Simulation summary

Within PET-MAD-S 1.6 (machine-learned potential), orthorhombic AuPdSn₈ [C222] ((010)-plane biaxial strain: -0.8%) is found to have an elastic strain energy of 0.835 meV/atom and a mean biaxial stress (tension positive) of -0.665 GPa.

HfTiO4 [I-4m2] (+2.25% shear strain between [110] and [001]) was studied in MACE-MPA-0+D3(BJ) (machine-learned potential) (remark: doubtful: the cells may differ in a second way, such as a distortion that only some of them made, so their differences needn't come from the stated change), where its elastic strain energy equals 0.499 meV/atom and its shear stress equals 1.413 GPa.

Within PBEsol, Au4Ag5Sn3 [P3m1] (-1.2% biaxial strain in the (0001) plane) (remark: doubtful) is found to have an elastic strain energy of 2.850 meV/atom.

monoclinic Cd₃S₂Se [P2/m] ((001)-plane biaxial strain: -1.6%) was studied in PET-MAD-S 1.6 (machine-learned potential), where its elastic strain energy equals 4.365 meV/atom and its mean biaxial stress (tension positive) equals -2.111 GPa.